Simulation summary

[PET-OMat-S (machine-learned potential)] ordered BeSe₀.₅S₀.₅ in P-4m2: excess enthalpy over a mechanical mixture of F-43m BeSe and F-43m BeS = 15.68 meV per atom